First-principles data

Task: estimate the PBEsol on r2SCAN+rVV10 geometries result for a free-standing (-111) film of 6 cation layers cut from monoclinic (P21/c) ZrO2 (with 2 H2O taken up on each face, doped with 1 Ti for Zr per 44 Å² cell, dopants in the middle layers) (remark: not checked against measurements; sensitive to the arrangement of H).
Answer: magnitude of the change on doping in the vacuum-level step 0.07 eV

Q: What does PBEsol on r2SCAN+rVV10 geometries give for a freestanding ZrO₂ membrane with (101) faces and 6 cation layers, derived from the tetragonal P42/nmc polymorph (Miller indices on a 3.6 × 3.6 × 5.2 Å lattice, 2 H₂O on both surfaces, 2 La dopant(s) on Zr sites + 1 O vacancy per 45 Å², dopants in the central layers of the film) (remark: not checked against measurements; sensitive to the arrangement of H)?
A: The magnitude of the change on doping in the vacuum-level step is 0.20 eV.